Calculated properties

Within DFT (r2SCAN), Ti$_2$S [Pnma] is found to have an electric field gradient (EFG) V$_{zz}$ at sulfur nuclei of 2.87 ×10²¹ V/m², a S-site field-gradient asymmetry parameter of 0.46, a magnitude of e²qQ/h at the S site of 4.81 MHz and a highest nuclear quadrupole resonance frequency of sulfur of 2.49 MHz. NiAsS [Pmn2$_1$] was studied in DFT (r2SCAN), where its plasma energy ħω_p equals 3.22 eV, its √⟨v_F²⟩ equals 3.63 ×10⁵ m/s, its ρλ equals 19.9 ×10⁻¹⁶ Ω m², its ħω_p,min equals 2.66 eV, its ħω_p (max) equals 3.47 eV and its ρλ along the most favorable axis equals 18.0 ×10⁻¹⁶ Ω m². Within r²SCAN+rVV10, KPaSb$_2$ [R$\bar{3}$m] is found to have a m* of holes parallel to the (001) plane of 1.2 m_e and a c-axis hole mass m$_h$,c of 5.8 m_e. Within DFT (r2SCAN), Pd$_6$Zn$_5$In [Cmmm] is found to have a ratio of absorption cross-section to particle volume for a small sphere suspended in water at wavelengths of 400 to 700 nm of 26 μm²/μm³ and a ratio of absorption cross-section to particle volume for a small sphere suspended in water at wavelengths of 700 to 1350 nm of 4.9 μm²/μm³.